Calculated properties

Calculations on As1 Na1 S2 in R3̄m, no. 166 with vdW-DF-cx yield a bulk elastic modulus of 49 GPa. With PBEsol, we obtain for Cu2 Ga2 Se1 Te3 in C2, no. 5 (-3.6% (001) biaxial strain) (remark: without LO-TO splitting) an ω_max(Γ) of 240 cm⁻¹. With PET-OMat-S (machine-learned potential), we obtain for Ni4 Pd1 Pt3 in I4/mmm, no. 139 (remark: without LO-TO splitting) an ω_max(Γ) of 253 cm⁻¹. Calculations on O1 P1 Sc2 in R3̄m, no. 166 with optB88-vdW yield a calculated bandgap of 0.00 eV. Calculations on K1 Na1 O4 Se1 in I4̄, no. 82 with PBEsol (remark: without LO-TO splitting) yield an ω_max(Γ) of 849 cm⁻¹. Calculations on SrIn2O4 in C2 with PBEsol yield a ΔE_f of -1.90 eV per atom. Calculations on C1 Ta2 Zr1 in Cmmm, no. 65 (+2% biaxial strain in (001), no Poisson relaxation) with PBEsol yield a lowest zone-center optical phonon frequency (negative if imaginary) of 110.5 cm⁻¹. Calculations on D022 TaNi3 in I4/mmm with RPA@r2SCAN yield a ΔE_f of -0.31 eV per atom.